Simulation summary

[RPBE] Mn-doped Σ13 (431)[1̄11] symmetric tilt grain boundary in fcc Cu, one solute atom per 0.98 nm² (remark: the same calculation in r2SCAN missed its lab check): E_seg,min (from a bulk Cu substitutional site, negative if bound) = -0.27 eV